Within GGA-PBEsol, the (11-20) surface plane of PtRbCsC2 (space group P3m1, #156) (8.2 Å film) is found to have an ionization potential (IP) of 2.38 eV.

A two-dimensional (2D) nanosheet of GaInSSe (space group Cm, #8) (2 layers) was studied in HSE06@PBE (remark: doubtful), where its ionization potential (IP) equals 5.82 eV.